Computed values

the gas-phase silylation Ir(MeCp)(cod) + SiH4 → Ir(SiH3)(cod) + MeCpH, MeCpH: 1-methylcyclopentadiene, cod: 1,5-cyclooctadiene by ωB97M-V//ωB97X-D3(BJ) (remark: not checked against measurements) => reaction enthalpy ΔHr (298 K) 209.3 kJ mol⁻¹, ΔG of reaction at 100 °C and 1 bar 185.2 kJ mol⁻¹, ΔG of reaction at 200 °C and 1 bar 178.5 kJ mol⁻¹, ΔG of reaction at 300 °C and 1 bar 171.9 kJ mol⁻¹, ΔG of reaction at 400 °C and 1 bar 165.2 kJ mol⁻¹
Si substituting for W at the (114)[1-10] symmetric tilt grain boundary in C11b WSi2, one antisite atom per 0.82 nm² by r²SCAN (remark: not checked against measurements) => Rice-Wang Δ(2γ_int) per antisite atom, negative if embrittling, with the antisite atom at its most stable site on either fracture surface -2.10 eV, work-of-separation change per unit area with the antisite atom at its lowest-energy site on either fracture surface -0.41 J m-2, antisite free-surface segregation energy, preferred site on either fracture surface vs bulk WSi2 substitutional site (negative if favourable) -5.13 eV